Computed values

When Te on Bi's site in Bi2(SeO3)2(SeO4) in C2/c is calculated with the study of a defect (r2SCAN, against HSE06's band edges), the E_f(defect) at E_F = (E_V + E_C)/2 for the most favorable chemical potentials is 0.46 eV. When NaGdTi2O6 in Pmn21 is calculated with r2SCAN+U, the average volume per atom is 11.1 A^3/atom. We ran DFT (r2SCAN) on LaPdTl in P-62m and found that its shear modulus μ is 26 GPa and its tensile modulus is 70 GPa. We ran DFT (r2SCAN) on interstitial H in CoGa2Al6 in P-62m and found that its binding energy (BE) of one additional H atom is -0.17 eV, its ΔV on adding one H atom is 2.7 Å^3 and its difference in total cell magnetic moment (with minus without one interstitial H atom) is 0.00 Bohr magnetons. We ran DFT (r2SCAN) on a neutral O vacancy in Ti2WO6 in P21/c (O-rich) and found that its defect formation enthalpy ΔH_f is 5.11 eV. When the intermetallic Fe3Sn4 (100) surface in C2/m, monoclinic is calculated with RPBE, the E_surf is 0.88 J/m2. We ran r2SCAN+rVV10 on the alpha-lead monoxide (001) surface and found that its E_surf is 0.20 J/m2. When Ti2Ni3Be in P63/mmc is calculated with DFT (r2SCAN), the B_0 is 181 GPa. We ran DFT (r2SCAN) on Pd5Te (palladium telluride) in C2/m, monoclinic and found that its net magnetization is 0.00 μB/atom. We ran r2SCAN+rVV10 on vacancy-ordered double perovskite rubidium hexabromopalladate(IV) and found that its enthalpy of formation is -1.15 eV atom⁻¹. We ran DFT (r2SCAN) on a (01-12)-oriented surface of Au31InS16 (gold indium sulfide) in R-3m, rhombohedral (remark: perhaps lowered by a distortion) and found that its E_surf is 0.44 J/m2. When RbKO in R-3m is calculated with vdW-DF3-opt2, the net magnetization is 0.00 μB/atom.